Formula, System, Theory, Remark, Result
V_Al near the interface of coherently strained Al0.25Ga0.75N on GaN(0001), "3.5 Å into the Al0.25Ga0.75N from interface 2, the N face, (000-1), of GaN against Al0.25Ga0.75N, at a site bonded to 4 N, Fermi level at the VBM of GaN, against fcc Al", HISS, one site in one model; a hybrid's energy for a metal is a doubtful reference; not checked against measurements, formation energy (charge 0) 10.09 eV; formation energy (charge -1) 11.72 eV; formation energy (charge -2) 13.90 eV; formation energy (charge -3) 16.53 eV
Ni(cyclo[CCHCHCHCH])(CH2CHCH2) adsorbed on Ni/Si-terminated NiSi(010) (axes b < a < c), -, optB88-vdW//rev-vdW-DF2, "the same calculation in rev-vdW-DF2 missed its lab check; an adsorbate's ring lies on the surface, and has nearly left its metal", "formation energy (against Ni(s), CH4(g) and H2(g)) 6.98 eV"
O interstitial near the amorphous HfO2/amorphous InGaZn4O7 interface, "0.3 Å into the amorphous HfO2 from interface 2, bonded to 1 O at charge +2, bonded to 1 Hf + 1 In + 1 Zn at charge -2, Fermi level at the VBM of amorphous InGaZn4O7, against O2 molecules", HISS, one site in one model; includes a wider rearrangement of the stack; its depth differs with its charge; not checked against measurements, formation energy (charge +1) -1.29 eV
"CH3C adsorbate on D0₂₃-type ZrAl3(110), Al termination", -, rev-vdW-DF2, this method missed its lab check, formation energy (against CH4(g) and H2(g)) 1.97 eV
Ir(C2H4)2Cp adsorbed on Ir(111) precovered with 1.9 (Cp) per nm², cell cross-section 1.61 nm^2, optB88-vdW//rev-vdW-DF2, the same calculation in rev-vdW-DF2 missed its lab check on clean surfaces; the layer has a lower arrangement that the search missed, formation energy (against Ir(C2H4)2Cp(g)) -1.22 eV
interstitial H near the interface of SiO2 on Si(111), "2.0 Å into the amorphous SiO2 from interface 1, bonded to 1 O at charge +1, bonded to 1 Si at charge -1, Fermi level at the VBM of Si, against H2 molecules", r2SCAN, one site in one model; its depth differs with its charge; not checked against measurements, formation energy (charge -1) 1.78 eV
COOH adsorbed on the (211) face of rhodium after preadsorption of 1.7 C5H4CH3 groups per nm², cell cross-section 1.78 nm^2, optB88-vdW//rev-vdW-DF2, the same calculation in rev-vdW-DF2 missed its lab check on clean surfaces; the layer has a lower arrangement that the search missed, "formation energy (against H2O(g), CH4(g) and H2(g)) 0.73 eV"
fluorine-on-oxygen substitutional defect in amorphous indium-gallium-zinc oxide (In:Ga:Zn molar ratio of 3:1:2), "at an O site originally bonded to Zn at 1.94 Å, Ga at 1.95 Å, Zn at 2.06 Å, In at 2.24 Å, Fermi level at the conduction band minimum, against ½F2 and ½O2", HISS, a learned potential made the glass; not checked against measurements; one site in one model; may include the glass's own relaxation; includes a lasting rearrangement of the glass, formation energy (charge +1) -1.10 eV
O at an interstitial site in amorphous In-Ga oxide (In:Ga = 1:1 at. ratio), "site adopting a peroxide structure at charge 0, where one O sits 1.94 Å from Ga and 2.27 Å from In, and the other 1.89 and 2.07 Å from two Ga, electron chemical potential at the CBM, energies relative to ½O2", DD-PBE0, "a learned potential made the glass; not checked against measurements, and a related check on crystals missed; one site in one model", formation energy (charge 0) 0.80 eV; formation energy (charge -2) -1.25 eV
CHCHNH adsorbed on Co/Si-terminated CoSi2(110), -, RPBE//rev-vdW-DF2, the same calculation in rev-vdW-DF2 missed its lab check, "formation energy (against CH4(g), NH3(g) and H2(g)) 2.47 eV"
O at an interstitial site in amorphous In-Zn oxide (In:Zn = 5:1 at. ratio), "at a site where it rests at charge 0 as a peroxide ion, with O bonded to Zn at 2.02 Å, Zn at 2.04 Å, In at 2.26 Å, and O bonded to In at 2.14 Å, In at 2.15 Å, Fermi level at the conduction band minimum, against ½O2", HISS, "a learned potential made the glass; not checked against measurements, and a related check on crystals missed; a single hole may be bound too weakly; one site in one model; includes a lasting rearrangement of the glass", formation energy (charge -1) -0.50 eV
CH2CCH adsorbed on Mo/Si-terminated tetragonal MoSi2(110), -, rev-vdW-DF2, this method missed its lab check, formation energy (against CH4(g) and H2(g)) 2.64 eV
Ni(CH3NC(CH3)NCH2)(Me-amd) adsorbed on Al-terminated NiAl(100), "Me-amd: N,N'-dimethylacetamidinate", optB88-vdW//rev-vdW-DF2, "the same calculation in rev-vdW-DF2 missed its lab check; some starts fell apart, so it may be short-lived", "formation energy (against Ni(s), CH4(g), NH3(g) and H2(g)) 3.62 eV"
O_i near the o-HfO2(100)/a-SiO2 interface, "0.1 Å into the orthorhombic HfO2 from interface 1, bonded to 4 Hf at charge +1, bonded to 3 Hf at charge -2, Fermi level at the VBM of orthorhombic HfO2, against O2 molecules", HISS, one site in one model; its depth differs with its charge; not checked against measurements, formation energy (charge -1) 5.21 eV; formation energy (charge -2) 7.60 eV
Zn on Hf's site near the interface of amorphous HfO2 on amorphous InGaZnO4, "0.5 Å into the amorphous HfO2 from interface 2, at a site bonded to 8 O, Fermi level at the VBM of amorphous InGaZnO4, against hcp Zn and hcp Hf", HSE06, one site in one model; a hybrid's energy for a metal is a doubtful reference; not checked against measurements, formation energy (charge -1) 11.31 eV; formation energy (charge -2) 13.09 eV
Cu(acac) adsorbed on Al/Cu-terminated θ-CuAl2(101), acac: acetylacetonate, optB88-vdW//rev-vdW-DF2, "the same calculation in rev-vdW-DF2 missed its lab check; some starts fell apart, so it may be short-lived", "formation energy (against Cu(s), CH4(g), H2O(g) and H2(g)) 3.31 eV"